Simulation summary

a-InGaO (In:Ga = 3:1), O atom (bonded to 3 In and 1 Ga; 2.59 Å from the defect) at interstitial H (charge -1; as H on metal; nearest metals In at 1.8 Å, In at 2.3 Å, Ga at 2.4 Å, Ga at 2.6 Å and Ga at 2.9 Å) / r²SCAN (remark: not checked against measurements; a learned potential made the glass; it may ionize in a larger cell; usually not the lowest form at this charge; without the cell's charged background, about 0.2 eV higher per unit of positive charge; with the core hole its sign may differ) / initial-state contribution to the O 1s binding energy shift from the average over O atoms in the defect-free film: -0.18 eV / change in the atom's initial-state O 1s binding energy on introducing the defect: -0.08 eV
initially unpassivated GaN(10-10) with fluorine adsorbed to an areal density of 2.0 atoms/nm², reaction HF(g) → F(surface) + 1/2 H2(g), 0.99 nm² surface cell / HSE06//r2SCAN+rVV10 (remark: not checked against measurements) / integral reaction energy at this coverage, averaged from zero coverage: -0.09 eV
regular Hf–O bond near the interface between amorphous SiO₂ and amorphous HfO₂ on top of it, 0.9 Å into the amorphous HfO2 from interface 2, total charge 0, reaction: Hf-O + H2 → Hf-H + H-O / HSE06 + transition-state theory with a kT/h prefactor (remark: one path at one site in one model; the bonds that change differ from those named; not checked against measurements) / log10 kf (kf in s⁻¹, ZPE-corrected) at 125 °C: -4.1 / log10 kf (kf in s⁻¹, ZPE-corrected) at 400 °C: 3.1 / log10 of the reverse-reaction rate per second with zero-point vibrational energy correction, 125 °C: 6.8 / log10 of the reverse-reaction rate per second with zero-point vibrational energy correction, 400 °C: 9.5
antipolar orthorhombic (Pbca) HfO2 with Y on 12.5% of the cation sites and compensating vacancies on 3.12% of the O sites, with the dopants clustered on neighbouring sites, no external stress, supercell composition Hf₂₈Y₄O₆₂ / HSE06 on r2SCAN+rVV10 geometries (remark: not checked against measurements) / highest occupied state relative to that of the ferroelectric Pca2_1 phase (anion alignment): -0.03 eV / conduction band edge relative to that of the polar Pca21 phase, with levels aligned at the anions: 0.04 eV
reaction Cu(P(CH3)3)(acac)* → Cu(acac)* + P(CH3)3* on Al-terminated θ-CuAl2(001) precovered with 16.4 H per nm², 1.83 nm² cell, acac: acetylacetonate / harmonic transition-state theory on rev-vdW-DF2 (remark: this method missed its lab check on clean surfaces' barriers; the saddle has no imaginary mode on a rigid slab; the surface itself rearranges; the layer rearranges into a higher form than its reference, and a lower one may exist; may include a further rebuilding of the surface; may be too fast, as any rise to the separated fragments isn't counted) / log10(reaction probability per collision from the gas) at 300 °C, site blocking by the layer ignored: -0.1
galena (lead monosulfide), interstitial aluminum atom (Alᵢ) / r2SCAN+rVV10 with HSE06 band edges + a hydrogenic model with r2SCAN's band mass (remark: a lower state may be missing; spin-orbit coupling matters here, and is left out; this method missed its lab check) / (3+/2+) CTL above the VBM: 0.80 eV / (3+/2+) CTL below the CBM: 0.01 eV / (2+/1+) CTL above the VBM: 0.80 eV / (2+/1+) CTL below the CBM: 0.00 eV / (1+/0) CTL above the VBM: 0.80 eV / (1+/0) CTL below the CBM: 0.00 eV
amorphous Ga-Zn oxide (Ga:Zn = 1:5), Ga atom (bonded to 3 O and 1 H; to 4 O without the defect; 1.74 Å from the defect) at an O vacancy holding one H (charge +1; as H on metal; the missing O was bonded to 2 Ga and 1 Zn; nearest metals Ga at 1.9 Å, Ga at 2.0 Å, Zn at 2.6 Å, Zn at 3.0 Å and Zn at 3.4 Å) / HSE06 on r2SCAN geometries (remark: such values missed their lab check; a learned potential made the glass) / C_Q (e²qQ/h) of ⁷¹Ga: 23.5 MHz
layered hexagonal (held flat) ZnO with Li on 4.17% of the cation sites and compensating vacancies on 2.08% of the O sites, stress-free, one quasi-random Zn46Li2O47 cell / GGA-PBEsol (remark: not checked against measurements) / a: 3.420 Å / c: 4.450 Å
non-crystalline In–Ga–Zn oxide with [In]:[Ga]:[Zn] = 1:3:6, Zn atom (bonded to 4 O; 3.01 Å from the defect) at interstitial H (charge -1; as a hydroxyl; nearest metals Zn at 2.4 Å, In at 2.6 Å, Ga at 2.6 Å, Ga at 2.6 Å and Zn at 2.7 Å) / r²SCAN (remark: not checked against measurements; a learned potential made the glass; metals trap two of the electrons, and in HSE06 such forms are almost never as stable as charge +1; without the cell's charged background, about 0.2 eV higher per unit of positive charge; with the core hole its sign may differ) / initial-state contribution to the Zn 1s binding energy shift from the average over Zn atoms in the defect-free film: -0.03 eV / change in the atom's initial-state Zn 1s binding energy on introducing the defect: 0.08 eV
isolated Zn adatom on Re(0001) / r2SCAN+rVV10 / nearest Re neighbor distance in the transition-state geometry of the most favorable hop: 2.55 Å / height h at the TS of the most favorable hop, above the top atom of the clean surface: 2.12 Å / Bader charge at the saddle point of the lowest-barrier hop: 0.17 e / absolute value of the Hirshfeld-projected spin moment on the adatom, easiest-hop TS: 0.00 Bohr magnetons
non-crystalline In–Ga–Zn oxide with [In]:[Ga]:[Zn] = 4:1:1, In atom (neighbours O at 2.04, 2.08, 2.15, 2.17 and 2.19 Å; nearest metal Ga at 2.99 Å; 4.38 Å from the defect) at an O vacancy with one H 3.5 Å away (charge 0; as H on metal; the missing O was bonded to 2 In, 1 Ga and 1 Zn; the metals nearest to the vacant site are Zn at 1.9 Å, In at 1.9 Å, Zn at 2.7 Å, In at 2.7 Å and In at 3.5 Å) / r²SCAN (remark: not checked against measurements; a learned potential made the glass; it may ionize in a larger cell; this method's Ga and In couplings were 30 to 70% too small in two measured radicals; the isotropic part lacks core polarization; this form is never the stable one in HSE06) / isotropic hyperfine parameter a for In-115: 67.7 MHz / principal ¹¹⁵In hyperfine coupling constant of least magnitude: 66.4 MHz / intermediate-magnitude principal value of the ¹¹⁵In hyperfine tensor: 66.6 MHz / principal hyperfine parameter Aii of ¹¹⁵In (largest in magnitude): 70.1 MHz
H-passivated Si(001)-(2×1) with −1.5% biaxial in-plane strain, neutral Te atom on Si's site, 2.29 nm² surface cell / RPBE//r2SCAN+rVV10 (remark: r2SCAN+rVV10 missed its lab check) / E_seg (layer 9 → layer 1), with that site's H released as ½ H₂(g), negative if favorable: -1.63 eV
β-gallium sesquioxide, gold incorporated on the gallium sublattice (AuGa), S = 1/2 center of charge -1 and roughly C1 symmetry, on the Ga site coordinated by 6 O at 2.00 Å on average / DD-PBE0 on HSE06 geometries / total net spin on gold atoms: 0.59 electrons / total net spin on gallium atoms: 0.01 electrons / total net spin on oxygen atoms: 0.40 electrons
F-43m BP with [Se_P] = 2.7×10²¹ cm⁻³ (6.25% of P sites), periodic neutral impurities, r2SCAN lattice of the undoped host, spin-orbit coupling neglected / TASK on r2SCAN geometries (remark: the same calculation in HSE06 missed its lab check) / optical effective mass of the undoped host in the rigid-band approximation at the same electron concentration: 0.418 mₑ / unscreened plasma energy Ep for an equal density of conduction electrons in the frozen band structure of the undoped crystal: 2.97 eV
the aqueous cleavage of the In-O bond of InCl2(H2O)-OIn(OH)2(H2O) (a cluster model of In2O3) by HF with H3O⁺, 3 further explicit waters, etchant at 1 mol/L, its parts already together, a path on which the metal first binds the new group / ωB97M-V/C-PCM//B3LYP-D4 (remark: this method missed its lab check; includes the metal's uptake of water; the metal may hold too few waters; forms with a further bridge, which can be much lower, were left out) / Gibbs free energy of the first transition state (In-F bond formation) relative to the separated reactants at 25 °C: -123.0 kJ mol⁻¹ / Gibbs energy with respect to the infinitely separated reactants of the intermediate with the bond intact and a new group other than water coordinated to the metal at 25 °C: -162.3 kJ mol⁻¹ / G(TS2) − G(separated reactants) for the In–O bond-breaking step at 25 °C: -112.0 kJ mol⁻¹ / ΔGPC relative to isolated reactants (T = 25 °C): -129.8 kJ mol⁻¹
monoclinic hafnium(IV) oxide (P2₁/c), sulfur–lanthanum complex (SO–LaHf), charge state -1, at the O site coordinated by 3 Hf at 2.04–2.14 Å / r²SCAN (remark: such values missed their lab check, which had only other elements; the frozen core may make Hf's shifts 10 to 20% too large) / initial-state Hf 4f core-level shift ΔEB with respect to the perfect crystal for the atom at 2.7 Å from the defect centre: -0.30 eV / initial-state Hf 4f core-level shift ΔEB with respect to the perfect crystal for the atom at 2.8 Å from the defect centre: -0.28 eV / initial-state Hf 4f core-level shift ΔEB with respect to the perfect crystal for the atom at 4.0 Å from the defect centre: -0.15 eV